Simulation summary

- oxygen vacancy in amorphous Ga–Zn–O (Ga:Zn = 1:5), mean of the samples: HISS + transition-state theory with r2SCAN prefactors (remark: a learned potential made the glass; not checked against measurements) log10 of the defect's diffusivity in cm²/s (at 100 °C, Fermi level at the conduction band minimum, with trapping at charge 0) -33.1, log10 of the defect's diffusivity in cm²/s (at 200 °C, Fermi level at the conduction band minimum, with trapping at charge 0) -26.3, log10 of the defect's diffusivity in cm²/s (at 300 °C, Fermi level at the conduction band minimum, with trapping at charge 0) -21.8, log10 of the defect's diffusivity in cm²/s (at 400 °C, Fermi level at the conduction band minimum, with trapping at charge 0) -18.6
- V_O in amorphous In-Ga-Zn-O (In:Ga:Zn = 1:3:6 at. ratio), sample #6, 154 atoms: HSE06 + transition-state theory with r2SCAN prefactors (remark: a learned potential made the glass; not checked against measurements; corrected for the glass's own relaxation) log10 of the defect's diffusivity in cm²/s (at 100 °C, Fermi level at the conduction band minimum, with trapping at charge 0) -21.7, log10 of the defect's diffusivity in cm²/s (at 200 °C, Fermi level at the conduction band minimum, with trapping at charge 0) -17.8, log10 of the defect's diffusivity in cm²/s (at 300 °C, Fermi level at the conduction band minimum, with trapping at charge 0) -15.3, log10 of the defect's diffusivity in cm²/s (at 400 °C, Fermi level at the conduction band minimum, with trapping at charge 0) -13.5
- H at an interstitial site in amorphous In-Ga oxide (In:Ga = 3:1 at. ratio), sample #8, 180 atoms: HSE06 + transition-state theory with r2SCAN prefactors (remark: a learned potential made the glass; the activation energy is too high, to judge by measurements) log10 of the defect's diffusivity in cm²/s (charge +1, at 100 °C) -21.7, log10 of the defect's diffusivity in cm²/s (charge +1, at 200 °C) -17.5, log10 of the defect's diffusivity in cm²/s (charge +1, at 300 °C) -14.7, log10 of the defect's diffusivity in cm²/s (charge +1, at 400 °C) -12.7
- H interstitial in amorphous InGaZnO4 (cooling rate 3 K/ps), mean of the samples: DD-PBE0 + transition-state theory with r2SCAN prefactors (remark: a learned potential made the glass; the activation energy is too high, to judge by measurements) log10 of the defect's diffusivity in cm²/s (charge +1, at 100 °C) -18.1, log10 of the defect's diffusivity in cm²/s (charge +1, at 200 °C) -14.6, log10 of the defect's diffusivity in cm²/s (charge +1, at 300 °C) -12.2, log10 of the defect's diffusivity in cm²/s (charge +1, at 400 °C) -10.6
- interstitial H in amorphous In-Zn oxide (In:Zn = 5:1), mean over samples: HISS + transition-state theory with r2SCAN prefactors (remark: a learned potential made the glass; the activation energy is too high, to judge by measurements) log10 of the defect's diffusivity in cm²/s (at 100 °C, Fermi level at the conduction band minimum, with trapping at charge -1) -18.6, log10 of the defect's diffusivity in cm²/s (at 200 °C, Fermi level at the conduction band minimum, with trapping at charge -1) -14.9, log10 of the defect's diffusivity in cm²/s (at 300 °C, Fermi level at the conduction band minimum, with trapping at charge -1) -12.5, log10 of the defect's diffusivity in cm²/s (at 400 °C, Fermi level at the conduction band minimum, with trapping at charge -1) -10.8
- V_O in amorphous In-Ga-Zn-O (In:Ga:Zn = 2:1:3 at. ratio), mean of the samples: HSE06 (relaxed in HSE06) + transition-state theory with r2SCAN prefactors (remark: a learned potential made the glass; not checked against measurements) log10 of the defect's diffusivity in cm²/s (charge +2, at 100 °C) -20.0, log10 of the defect's diffusivity in cm²/s (charge +2, at 200 °C) -16.0, log10 of the defect's diffusivity in cm²/s (charge +2, at 300 °C) -13.5, log10 of the defect's diffusivity in cm²/s (charge +2, at 400 °C) -11.7
- an O vacancy in amorphous In-Ga-Zn oxide (In:Ga:Zn = 1:3:2), 168-atom sample no. 6: HISS + transition-state theory with r2SCAN prefactors (remark: a learned potential made the glass; not checked against measurements) log10 of the defect's diffusivity in cm²/s (at 100 °C, Fermi level at the conduction band minimum, with trapping at charge 0) -38.7, log10 of the defect's diffusivity in cm²/s (at 200 °C, Fermi level at the conduction band minimum, with trapping at charge 0) -31.0, log10 of the defect's diffusivity in cm²/s (at 300 °C, Fermi level at the conduction band minimum, with trapping at charge 0) -25.9, log10 of the defect's diffusivity in cm²/s (at 400 °C, Fermi level at the conduction band minimum, with trapping at charge 0) -22.3
- oxygen vacancy in amorphous In–Zn–O (In:Zn = 1:3), sample #1, 153 atoms: HSE06 (relaxed in HSE06) + transition-state theory with r2SCAN prefactors (remark: a learned potential made the glass; not checked against measurements) log10 of the defect's diffusivity in cm²/s (at 100 °C, Fermi level at the conduction band minimum, with trapping at charge 0) -13.2, log10 of the defect's diffusivity in cm²/s (at 200 °C, Fermi level at the conduction band minimum, with trapping at charge 0) -10.7, log10 of the defect's diffusivity in cm²/s (at 300 °C, Fermi level at the conduction band minimum, with trapping at charge 0) -9.2, log10 of the defect's diffusivity in cm²/s (at 400 °C, Fermi level at the conduction band minimum, with trapping at charge 0) -8.2
- V_O defect in amorphous Ga2O3, sample #4, 180 atoms: DD-PBE0 + transition-state theory with r2SCAN prefactors (remark: a learned potential made the glass; not checked against measurements; corrected for the glass's own relaxation; a lower path may be missing) log10 of the defect's diffusivity in cm²/s (charge +2, at 100 °C) -23.7, log10 of the defect's diffusivity in cm²/s (charge +2, at 200 °C) -18.8, log10 of the defect's diffusivity in cm²/s (charge +2, at 300 °C) -15.6, log10 of the defect's diffusivity in cm²/s (charge +2, at 400 °C) -13.3
- interstitial H in amorphous In-Zn oxide (In:Zn = 1:1), 162-atom sample no. 6: DD-PBE0 + transition-state theory with r2SCAN prefactors (remark: a learned potential made the glass; the activation energy is too high, to judge by measurements; the highest saddle's energy is only estimated) log10 of the defect's diffusivity in cm²/s (charge +1, at 100 °C) -16.0, log10 of the defect's diffusivity in cm²/s (charge +1, at 200 °C) -13.0, log10 of the defect's diffusivity in cm²/s (charge +1, at 300 °C) -11.2, log10 of the defect's diffusivity in cm²/s (charge +1, at 400 °C) -9.9
- interstitial H in amorphous In-Ga oxide (In:Ga = 1:2), 180-atom sample no. 3: HSE06 (relaxed in HSE06) + transition-state theory with r2SCAN prefactors (remark: a learned potential made the glass; the activation energy is too high, to judge by measurements) log10 of the defect's diffusivity in cm²/s (charge +1, at 100 °C) -16.8, log10 of the defect's diffusivity in cm²/s (charge +1, at 200 °C) -13.5, log10 of the defect's diffusivity in cm²/s (charge +1, at 300 °C) -11.3, log10 of the defect's diffusivity in cm²/s (charge +1, at 400 °C) -9.8
- H_i in a-In-Ga-Zn-O (In:Ga:Zn = 1:1:2), sample #2, 162 atoms: HSE06 (relaxed in HSE06) + transition-state theory with r2SCAN prefactors (remark: a learned potential made the glass; the activation energy is too high, to judge by measurements) log10 of the defect's diffusivity in cm²/s (charge +1, at 100 °C) -16.6, log10 of the defect's diffusivity in cm²/s (charge +1, at 200 °C) -13.6, log10 of the defect's diffusivity in cm²/s (charge +1, at 300 °C) -11.8, log10 of the defect's diffusivity in cm²/s (charge +1, at 400 °C) -10.4
- H at an interstitial site in amorphous Ga-Zn oxide (Ga:Zn = 2:1 at. ratio), sample #5, 168 atoms: r2SCAN + transition-state theory (remark: a learned potential made the glass; the activation energy is too high, to judge by measurements) log10 of the defect's diffusivity in cm²/s (at 100 °C, Fermi level at the conduction band minimum, with trapping at charge -1) -18.7, log10 of the defect's diffusivity in cm²/s (at 200 °C, Fermi level at the conduction band minimum, with trapping at charge -1) -15.0, log10 of the defect's diffusivity in cm²/s (at 300 °C, Fermi level at the conduction band minimum, with trapping at charge -1) -12.7, log10 of the defect's diffusivity in cm²/s (at 400 °C, Fermi level at the conduction band minimum, with trapping at charge -1) -11.0
- oxygen vacancy in amorphous In–Zn–O (In:Zn = 1:2), mean of the samples: HSE06 + transition-state theory with r2SCAN prefactors (remark: a learned potential made the glass; not checked against measurements) log10 of the defect's diffusivity in cm²/s (at 100 °C, Fermi level at the conduction band minimum, with trapping at charge 0) -17.5, log10 of the defect's diffusivity in cm²/s (at 200 °C, Fermi level at the conduction band minimum, with trapping at charge 0) -14.0, log10 of the defect's diffusivity in cm²/s (at 300 °C, Fermi level at the conduction band minimum, with trapping at charge 0) -11.8, log10 of the defect's diffusivity in cm²/s (at 400 °C, Fermi level at the conduction band minimum, with trapping at charge 0) -10.3
- an O vacancy in amorphous In-Ga oxide (In:Ga = 1:5), mean over samples: HSE06 + transition-state theory with r2SCAN prefactors (remark: a learned potential made the glass; not checked against measurements) log10 of the defect's diffusivity in cm²/s (at 100 °C, Fermi level at the conduction band minimum, with trapping at charge 0) -24.6, log10 of the defect's diffusivity in cm²/s (at 200 °C, Fermi level at the conduction band minimum, with trapping at charge 0) -19.7, log10 of the defect's diffusivity in cm²/s (at 300 °C, Fermi level at the conduction band minimum, with trapping at charge 0) -16.5, log10 of the defect's diffusivity in cm²/s (at 400 °C, Fermi level at the conduction band minimum, with trapping at charge 0) -14.2
- V_O in amorphous In-Ga-Zn-O (In:Ga:Zn = 1:4:1 at. ratio), sample #3, 174 atoms: r2SCAN + transition-state theory (remark: a learned potential made the glass; not checked against measurements) log10 of the defect's diffusivity in cm²/s (charge +2, at 100 °C) -20.9, log10 of the defect's diffusivity in cm²/s (charge +2, at 200 °C) -16.4, log10 of the defect's diffusivity in cm²/s (charge +2, at 300 °C) -13.5, log10 of the defect's diffusivity in cm²/s (charge +2, at 400 °C) -11.5
- oxygen vacancy in amorphous In–Zn–O (In:Zn = 2:1), sample #8, 168 atoms: HSE06 + transition-state theory with r2SCAN prefactors (remark: a learned potential made the glass; not checked against measurements; the highest saddle's energy is only estimated; corrected for the glass's own relaxation) log10 of the defect's diffusivity in cm²/s (charge +2, at 100 °C) -21.7, log10 of the defect's diffusivity in cm²/s (charge +2, at 200 °C) -17.0, log10 of the defect's diffusivity in cm²/s (charge +2, at 300 °C) -13.9, log10 of the defect's diffusivity in cm²/s (charge +2, at 400 °C) -11.8
- V_O in amorphous In-Ga-Zn-O (In:Ga:Zn = 3:2:1 at. ratio), sample #1, 174 atoms: HISS + transition-state theory with r2SCAN prefactors (remark: a learned potential made the glass; not checked against measurements; the highest saddle's energy is only estimated) log10 of the defect's diffusivity in cm²/s (at 100 °C, Fermi level at the conduction band minimum, with trapping at charge 0) -26.4, log10 of the defect's diffusivity in cm²/s (at 200 °C, Fermi level at the conduction band minimum, with trapping at charge 0) -20.8, log10 of the defect's diffusivity in cm²/s (at 300 °C, Fermi level at the conduction band minimum, with trapping at charge 0) -17.2, log10 of the defect's diffusivity in cm²/s (at 400 °C, Fermi level at the conduction band minimum, with trapping at charge 0) -14.6
- V_O in amorphous In-Ga-Zn-O (In:Ga:Zn = 3:1:1 at. ratio), sample #4, 168 atoms: r2SCAN + transition-state theory (remark: a learned potential made the glass; not checked against measurements; the highest saddle's energy is only estimated) log10 of the defect's diffusivity in cm²/s (at 100 °C, Fermi level at the conduction band minimum, with trapping at charge 0) -19.6, log10 of the defect's diffusivity in cm²/s (at 200 °C, Fermi level at the conduction band minimum, with trapping at charge 0) -16.1, log10 of the defect's diffusivity in cm²/s (at 300 °C, Fermi level at the conduction band minimum, with trapping at charge 0) -13.7, log10 of the defect's diffusivity in cm²/s (at 400 °C, Fermi level at the conduction band minimum, with trapping at charge 0) -12.1
- H_i in a-In-Ga-Zn-O (In:Ga:Zn = 10:1:1), mean of the samples: DD-PBE0 + transition-state theory with r2SCAN prefactors (remark: a learned potential made the glass; the activation energy is too high, to judge by measurements) log10 of the defect's diffusivity in cm²/s (at 100 °C, Fermi level at the conduction band minimum, with trapping at charge -1) -20.3, log10 of the defect's diffusivity in cm²/s (at 200 °C, Fermi level at the conduction band minimum, with trapping at charge -1) -16.2, log10 of the defect's diffusivity in cm²/s (at 300 °C, Fermi level at the conduction band minimum, with trapping at charge -1) -13.6, log10 of the defect's diffusivity in cm²/s (at 400 °C, Fermi level at the conduction band minimum, with trapping at charge -1) -11.7
- H at an interstitial site in amorphous Ga-Zn oxide (Ga:Zn = 1:2 at. ratio), sample #2, 156 atoms: HSE06 (relaxed in HSE06) + transition-state theory with r2SCAN prefactors (remark: a learned potential made the glass; the activation energy is too high, to judge by measurements) log10 of the defect's diffusivity in cm²/s (charge +1, at 100 °C) -22.1, log10 of the defect's diffusivity in cm²/s (charge +1, at 200 °C) -17.8, log10 of the defect's diffusivity in cm²/s (charge +1, at 300 °C) -15.1, log10 of the defect's diffusivity in cm²/s (charge +1, at 400 °C) -13.2
- V_O in amorphous In-Ga-Zn-O (In:Ga:Zn = 3:1:2 at. ratio), sample #7, 168 atoms: HISS + transition-state theory with r2SCAN prefactors (remark: a learned potential made the glass; not checked against measurements; the highest saddle's energy is only estimated) log10 of the defect's diffusivity in cm²/s (charge +2, at 100 °C) -26.5, log10 of the defect's diffusivity in cm²/s (charge +2, at 200 °C) -21.0, log10 of the defect's diffusivity in cm²/s (charge +2, at 300 °C) -17.4, log10 of the defect's diffusivity in cm²/s (charge +2, at 400 °C) -14.9
- interstitial H in amorphous In-Ga-Zn oxide (In:Ga:Zn = 2:3:1), 174-atom sample no. 8: HSE06 (relaxed in HSE06) + transition-state theory with r2SCAN prefactors (remark: a learned potential made the glass; the activation energy is too high, to judge by measurements) log10 of the defect's diffusivity in cm²/s (charge +1, at 100 °C) -19.1, log10 of the defect's diffusivity in cm²/s (charge +1, at 200 °C) -15.3, log10 of the defect's diffusivity in cm²/s (charge +1, at 300 °C) -12.9, log10 of the defect's diffusivity in cm²/s (charge +1, at 400 °C) -11.2
- interstitial H in amorphous In-Sn oxide (In:Sn = 9:1), 153-atom sample no. 5: HSE06 + transition-state theory with r2SCAN prefactors (remark: a learned potential made the glass; the activation energy is too high, to judge by measurements) log10 of the defect's diffusivity in cm²/s (charge +1, at 100 °C) -16.5, log10 of the defect's diffusivity in cm²/s (charge +1, at 200 °C) -13.5, log10 of the defect's diffusivity in cm²/s (charge +1, at 300 °C) -11.6, log10 of the defect's diffusivity in cm²/s (charge +1, at 400 °C) -10.3
- H at an interstitial site in amorphous Ga-Zn oxide (Ga:Zn = 5:1 at. ratio), sample #4, 174 atoms: r2SCAN + transition-state theory (remark: a learned potential made the glass; the activation energy is too high, to judge by measurements) log10 of the defect's diffusivity in cm²/s (at 100 °C, Fermi level at the conduction band minimum, with trapping at charge -1) -21.5, log10 of the defect's diffusivity in cm²/s (at 200 °C, Fermi level at the conduction band minimum, with trapping at charge -1) -17.1, log10 of the defect's diffusivity in cm²/s (at 300 °C, Fermi level at the conduction band minimum, with trapping at charge -1) -14.2, log10 of the defect's diffusivity in cm²/s (at 400 °C, Fermi level at the conduction band minimum, with trapping at charge -1) -12.2
- V_O in amorphous In-Ga-Zn-O (In:Ga:Zn = 2:1:2 at. ratio), sample #2, 161 atoms: HISS + transition-state theory with r2SCAN prefactors (remark: a learned potential made the glass; not checked against measurements) log10 of the defect's diffusivity in cm²/s (charge +2, at 100 °C) -22.0, log10 of the defect's diffusivity in cm²/s (charge +2, at 200 °C) -17.7, log10 of the defect's diffusivity in cm²/s (charge +2, at 300 °C) -14.9, log10 of the defect's diffusivity in cm²/s (charge +2, at 400 °C) -13.0
- an O vacancy in amorphous Ga-Zn oxide (Ga:Zn = 1:1), 162-atom sample no. 3: HSE06 + transition-state theory with r2SCAN prefactors (remark: a learned potential made the glass; not checked against measurements) log10 of the defect's diffusivity in cm²/s (at 100 °C, Fermi level at the conduction band minimum, with trapping at charge 0) -25.5, log10 of the defect's diffusivity in cm²/s (at 200 °C, Fermi level at the conduction band minimum, with trapping at charge 0) -19.9, log10 of the defect's diffusivity in cm²/s (at 300 °C, Fermi level at the conduction band minimum, with trapping at charge 0) -16.2, log10 of the defect's diffusivity in cm²/s (at 400 °C, Fermi level at the conduction band minimum, with trapping at charge 0) -13.7
- H at an interstitial site in amorphous In-Ga oxide (In:Ga = 1:1 at. ratio), sample #3, 180 atoms: HSE06 (relaxed in HSE06) + transition-state theory with r2SCAN prefactors (remark: a learned potential made the glass; the activation energy is too high, to judge by measurements) log10 of the defect's diffusivity in cm²/s (charge +1, at 100 °C) -19.9, log10 of the defect's diffusivity in cm²/s (charge +1, at 200 °C) -15.8, log10 of the defect's diffusivity in cm²/s (charge +1, at 300 °C) -13.2, log10 of the defect's diffusivity in cm²/s (charge +1, at 400 °C) -11.3
- V_O in amorphous In-Ga-Zn-O (In:Ga:Zn = 4:2:3 at. ratio), sample #1, 168 atoms: HSE06 + transition-state theory with r2SCAN prefactors (remark: a learned potential made the glass; not checked against measurements) log10 of the defect's diffusivity in cm²/s (charge +2, at 100 °C) -21.5, log10 of the defect's diffusivity in cm²/s (charge +2, at 200 °C) -16.9, log10 of the defect's diffusivity in cm²/s (charge +2, at 300 °C) -14.0, log10 of the defect's diffusivity in cm²/s (charge +2, at 400 °C) -12.0
- an O vacancy in amorphous In-Ga-Zn oxide (In:Ga:Zn = 2:1:1), 171-atom sample no. 3: HSE06 + transition-state theory with r2SCAN prefactors (remark: a learned potential made the glass; not checked against measurements) log10 of the defect's diffusivity in cm²/s (at 100 °C, Fermi level at the conduction band minimum, with trapping at charge 0) -17.7, log10 of the defect's diffusivity in cm²/s (at 200 °C, Fermi level at the conduction band minimum, with trapping at charge 0) -14.0, log10 of the defect's diffusivity in cm²/s (at 300 °C, Fermi level at the conduction band minimum, with trapping at charge 0) -11.6, log10 of the defect's diffusivity in cm²/s (at 400 °C, Fermi level at the conduction band minimum, with trapping at charge 0) -9.9
- interstitial H in amorphous In-Ga-Zn oxide (In:Ga:Zn = 4:1:1), 174-atom sample no. 2: HSE06 (relaxed in HSE06) + transition-state theory with r2SCAN prefactors (remark: a learned potential made the glass; the activation energy is too high, to judge by measurements) log10 of the defect's diffusivity in cm²/s (charge +1, at 100 °C) -18.4, log10 of the defect's diffusivity in cm²/s (charge +1, at 200 °C) -14.9, log10 of the defect's diffusivity in cm²/s (charge +1, at 300 °C) -12.6, log10 of the defect's diffusivity in cm²/s (charge +1, at 400 °C) -11.0
- H_i in a-In-Ga-Zn-O (In:Ga:Zn = 5:1:6), mean of the samples: HSE06 + transition-state theory with r2SCAN prefactors (remark: a learned potential made the glass; the activation energy is too high, to judge by measurements) log10 of the defect's diffusivity in cm²/s (charge +1, at 100 °C) -15.9, log10 of the defect's diffusivity in cm²/s (charge +1, at 200 °C) -12.8, log10 of the defect's diffusivity in cm²/s (charge +1, at 300 °C) -10.9, log10 of the defect's diffusivity in cm²/s (charge +1, at 400 °C) -9.5